{"compound": "YbPt3Ga2", "space_group": "P6/mmm", "method": "r²SCAN", "interband ε2 at 3 eV": 6.1, "interband ε2 at 5 eV": 5.4}
{"compound": "ScPt3", "space_group": "P63/mmc", "method": "r²SCAN", "interband ε2 at 3 eV": 23, "interband ε2 at 5 eV": 9.8}